| crystal | space group | case | theory | result |
|---|---|---|---|---|
| wilkmanite (Ni3Se4) | C2/m | - | r2SCAN | DOS within ~0.2 eV of EF 0.553 states/eV per atom |
| Ti3Re4Si | Pmmm | - | PBEsol | DOS within ~0.2 eV of EF 0.815 states/eV per atom |
| TiWPt2Al4 | Pmm2 | - | PBEsol | DOS within ~0.2 eV of EF 0.520 states/eV per atom |
| InP | Pm3̄m | - | r2SCAN | DOS within ~0.2 eV of EF 0.553 states/eV per atom; mean magnitude of the group velocity on the Fermi surface 9.570 10⁵ m/s |
| rutile VO₂ | - | - | PBEsol+SOC | DOS within ~0.2 eV of EF 0.512 states/eV per atom; largest atomic spin magnetic moment 1.031 Bohr magnetons; maximum absolute local orbital moment 0.023 Bohr magnetons |
| Sc₂STe₂ | R3̄m | under biaxial strain of -0.8% in the (0001) plane | r²SCAN+rVV10 | DOS within ~0.2 eV of EF 0.070 states/eV per atom; strain energy Es 1.310 meV/atom; mean in-plane normal stress in the tension-positive convention -0.849 GPa |
| RuAgCu2 | P2/m | +3.6% biaxial strain in the (001) plane | OFR2 | DOS within ~0.2 eV of EF 0.555 states/eV per atom; mean magnitude of the group velocity on the Fermi surface 4.365 10⁵ m/s; strain energy Es 35.96 meV/atom; mean in-plane normal stress in the tension-positive convention 10.83 GPa |
| VRh₂ | I4/mmm | using the CrRh₂ cell parameters | AM05 | DOS within ~0.2 eV of EF 1.107 states/eV per atom; mean magnitude of the group velocity on the Fermi surface 4.205 10⁵ m/s |
| Np | Im3̄m | - | LDA+SOC | DOS within ~0.2 eV of EF 3.551 states/eV per atom; mean magnitude of the group velocity on the Fermi surface 2.520 10⁵ m/s |
| Zr₂InN | P6₃/mmc | biaxially strained by +1.6% in the (0001) plane, cell otherwise fixed | PBEsol | DOS within ~0.2 eV of EF 0.433 states/eV per atom; strain energy Es 8.352 meV/atom; mean in-plane normal stress in the tension-positive convention 4.836 GPa |
| MgLuNi2P2 | P-3m1 | on the lattice of MgLaNi2P2 | r2SCAN | DOS within ~0.2 eV of EF 0.595 states/eV per atom |
| La₃Ru₂Ge₃ | C2/m | under biaxial strain of +2% in the (010) plane | HSE06 | DOS within ~0.2 eV of EF 0.304 states/eV per atom; strain energy Es 7.959 meV/atom; mean in-plane normal stress in the tension-positive convention 2.619 GPa |